## monoclinic ZrO2(010) between TiN(001) electrodes, Al on N's site (2.4 Å into the monoclinic ZrO2(010) from the electrode's outer plane; nearest its centre are Al at 0.0 Å, O at 1.8 Å and O at 1.9 Å) in a stack
PBEsol on r2SCAN geometries results
remark: atoms' shifts narrowly missed their lab check; one small model of the interface; the stack has a lower, rebuilt form; includes a wider rearrangement of the stack; atoms move off their sites; the stack's own moments are left out
initial-state Zr 3d core-level shift (CLS) in binding energy due to the defect for a single atom at 2.9 Å from its centre (higher in value of 2 inequivalent sites there): -0.31 eV
defect-induced chemical shift of the zirconium 3d binding energy (initial state, one atom, lower-valued of 2 environments at 3.2 Å from the defect centre): 0.21 eV
initial-state Zr 3d core-level shift (CLS) in binding energy due to the defect for a single atom at 3.2 Å from its centre (higher in value of 2 inequivalent sites there): 0.27 eV
initial-state Ti 2p binding energy shift due to the defect, for a single atom 3.2 Å from the defect centre: -0.32 eV
initial-state Ti 2p binding energy shift due to the defect, for a single atom 3.3 Å from the defect centre: -0.40 eV
initial-state ΔBE(Ti 2p) due to the defect (avg. of 2 atoms, 3.4 Å from defect center): -0.32 eV